At the transition-state theory on ωB97M-V//r2SCAN+rVV10 level, the reaction Ru(tmm)(CO)3 → Ru(tmm)(CO)2* + CO (Ru(tmm)(CO)3 = tricarbonyl(trimethylenemethane)ruthenium) at a full inhibitor layer of (dimethylamino)dimethyl(3,3,3-trifluoropropyl)silane (bound by SiMe2(C2H4CF3)(NMe2) + H* → SiC5H10F3* + C2H7N; 2.1 per nm²), less one molecule per cell, on amorphous SiO2 with 4.1 OH per nm² (1.45 nm² cell, gas at 10 Pa) (remark: not checked against measurements; one patch of a glass that a learned potential made; the slab has a lower form; with estimated vibrations) shows a lg(k/s⁻¹) for the reaction starting from the adsorbed state, 250 °C of -3.6. According to transition-state theory on optB88-vdW//r2SCAN+rVV10, the reaction N-H* + Hf(NMe2)4 → N-Hf(NMe2)3* + HNMe2 (Hf(NMe2)4 = tetrakis(dimethylamido)hafnium) on aminated monoclinic HfO2(001), with 3.8 bridging NH2 and 3.8 bridging OH per nm² (1.06 nm² cell, gas at 10 Pa) (remark: r2SCAN+rVV10 missed its lab check on sticking probabilities; crowded by its periodic images; the slab has a lower form; with estimated vibrations) has a lg(k/s⁻¹) for the reaction starting from the adsorbed state, 250 °C of 8.7.